crystal & symmetry & system & method & remark & result \\
\hline
tetragonal PtAlO$_{4}$ & I4$_{1}$md, #109 & - & LDA (VWN) & - & density of electronic states g(E) within roughly 0.4 eV on either side of the Fermi level 0.445 states/eV per atom \\
WMoSSe3 & P-6m2 & Bi substituting for Mo, 1 in 6 & r²SCAN+rVV10 & - & cell length a 3.320 Å; c lattice constant 25.95 Å; avg. dopant–NN distance (6 neighbors) 2.802 Å; per-atom volume change ΔV/V$_{0}$ 3.275 % \\
KZnP & - & (11-20) film, about 8 Å thick & N12 & - & conduction band minimum below the vacuum level 2.1 eV \\
BaCaY4O8 & F-43m & - & GGA-PBEsol & - & CBM effective mass 0.45 m_0 \\
(0 1 0)-oriented monoclinic Y$_{3}$Sc$_{7}$ surface & C2/m, #12 & 4.7-Å-thick slab & GGA-PBEsol & - & E$_{vac}$ − E$_{F}$ 2.9 eV \\
TaMoSSe3 & P3m1 & Sb substituting for S (next to 3 Mo), 1 in 6 & r²SCAN+D3(BJ) & - & ΔE$_{sub}$ 2.3 eV \\
(0 0 1)-oriented tetragonal Sc$_{2}$TiNbGe$_{2}$ surface & P-4m2, #115 & 14.6-Å-thick slab & LDA & - & density of electronic states g(E) within roughly 0.2 eV on either side of the Fermi level 0.700 states/eV per atom \\
monoclinic Sc$_{2}$Al$_{3}$SiGe & Cm, #8 & - & GGA-PBEsol & - & cell volume per atom 17 A^3/atom \\
(1 0 0)-oriented orthorhombic La$_{2}$NiGaSi$_{2}$ surface & Imm2, #44 & 6.2-Å-thick slab & HSE & - & density of electronic states g(E) within roughly 0.2 eV on either side of the Fermi level 0.599 states/eV per atom \\
Ti$_{3}$V$_{2}$C$_{5}$ & - & (010)-oriented slab, thickness ~8 Å, Zr replacing the outermost Ti atoms & GGA-PBEsol & - & density of electronic states g(E) within roughly 0.2 eV on either side of the Fermi level 0.270 states/eV per atom \\
(1 0 0)-oriented orthorhombic HfMoN$_{2}$ surface & Pnma, #62 & 13.6-Å-thick slab & vdW-DF2 & doubtful: it includes the strain energy of another functional's geometry & specific surface energy 2.6 J/m2 \\
(11-20)-oriented hexagonal CrRh$_{3}$ surface & P-6m2, #187 & 4.0-Å-thick slab & HSE & - & E$_{vac}$ − E$_{F}$ 4.1 eV \\
(10-11)-oriented rhombohedral BaCaBiBr surface & R-3m, #166 & 9.0-Å-thick slab & optB88-vdW & doubtful: it includes the strain energy of another functional's geometry & specific surface energy 0.5 J/m2 \\
Ag4Al3 & Immm & (100) surface, 6.1 Å film & EAM (force field) & - & specific surface energy 1.1 J/m2 \\
cubic Ba$_{2}$UCoO$_{6}$ & Fm-3m, #225 & niobium-for-uranium substitution (NbU), sublattice concentration 1/4 & GGA-PBEsol & - & net spin magnetization integrated over the cell 13 μB; highest spin moment of any atom 2.531 μB \\
AgSb2Te4 & R-3m & sheet, 1 layer & MACE-MPA-0 (machine-learned potential) & doubtful: it includes the strain energy of another functional's geometry & formation energy per atom -0.1 eV atom⁻¹ \\